DFT results

crystal & space group & case & theory & result \\
\hline
TlIn3H4Se4 & P1 & on the lattice of TlIn3H4S4 & HSE06+D3(BJ) & calculated minimum direct band gap 2.543 eV \\
AlGa3InSb5 & R3m & - & HISS & calculated bandgap energy 0.70 eV \\